First-principles data

HSE gives cubic YCo$_2$Sn [Fm-3m, #225] (remark: doubtful) a mean atomic volume of 18.3 A^3/atom.